Task: estimate the PET-OMat-S (machine-learned potential) result for Sc3Ru2Pt (Cmmm).
Answer: V/N 16.9 Å3/atom

Task: estimate the PBEsol result for Ca4MgTe3S2 (Imm2, no. 44).
Answer: V/N 26.7 Å3/atom